Simulation summary

r²SCAN+rVV10 predicts that the chalcopyrite ZnSnAs2 (102) surface has a surface formation energy of 0.83 J m-2.
r²SCAN+rVV10 gives BiTe3 (space group R-3m, no. 166) a density of 7.14 g/cm³, an E_hull (compound itself excluded from the hull) of 35 meV per atom and a cohesive energy of the solid of 2.65 eV/atom.
r²SCAN+rVV10 predicts that NdTiTe3 (space group Pnma, no. 62) (no spin) has an E_form of -1.23 eV/atom.
r²SCAN+rVV10 predicts that In2Ge3Sb2 (space group Imm2, no. 44) has a net magnetization of 0.00 μ_B/atom.
r²SCAN+rVV10 gives Cr2Sn2S5 (space group Cmcm, no. 63) a max. atomic moment of 2.92 Bohr magnetons, a Js of 0.40 T, a modulus of the electron spin polarization P(EF) of 90 % and an energy of the lowest non-ferromagnetic order relative to the ferromagnetic state of 42 meV per magnetic atom.
r²SCAN+rVV10 gives RaTe3 (space group P4bm, no. 100) a volume per atom of 36.0 Å^3/atom.
r2SCAN gives Hf3O5 (space group P-1, no. 2) an E_form of -3.50 eV/atom.
r²SCAN+U+rVV10 gives Zn3VO5 (space group Pmn2_1, no. 31) (remark: the magnetic order is undecided) a net magnetization of 0.00 μ_B/atom.
r²SCANh predicts that CuO (space group C2/c, no. 15) has a calculated Eg^dir of 2.45 eV, a density of 6.68 g/cm³ and an E_hull (compound itself excluded from the hull) of 46 meV per atom. Experiment gives CuO (monoclinic, C2/c) a density of 6.45 g/cm³ (293 K).
r2SCAN gives Y3O4 (space group P2_1/c, no. 14) a calculated band gap of 0.33 eV.
PET-MAD, harmonic, on a structure that the potential relaxed and DFT didn't gives Y2PtO5 (space group C2/m, no. 12) a MLIP-predicted lowest ω_opt(Γ) (< 0 if imaginary) of 112 cm-1, an ω_max(Γ) (MLIP, no LO-TO splitting) of 645 cm-1, a lowest phonon frequency at cell-doubling wavevectors from a machine-learning potential (negative if imaginary) of 49 cm-1, a most negative phonon frequency (MLIP, 0 if no imaginary modes) of 0 cm-1, a maximum phonon frequency (machine-learning potential) of 673 cm-1 and a ⟨ωph⟩ (ML potential) of 346 cm-1.
r2SCAN gives MgWN2 (space group R3m, no. 160) a modulus of elasticity in shear of 202 GPa and a modulus of elasticity of 486 GPa.
r2SCAN gives the D03 FeCo3 (331) surface a surface formation energy of 2.62 J m-2.
r2SCAN gives Co4Rh3Pt (space group Fmm2) a volume per atom of 12.8 Å^3/atom.
r2SCAN predicts that Ti5Co2NiC5 (space group P4/mmm, no. 123) has an E_form of -0.67 eV/atom.
HSE06 gives La4CuO7 (space group C2/m, no. 12) a net magnetization of 0.00 μ_B/atom.